Simulation summary

ordered ZnSe0.5Te0.5 (space group P3m1), Sb_{Te} (site 3 of 4), 1 in 12 by r2SCAN (remark: doubtful: the moment doesn't fit the electron count, so bands are partly filled on this k-mesh) => net μ_spin per cell 0.552 μ_B, maximum atom-resolved spin moment 0.088 μ_B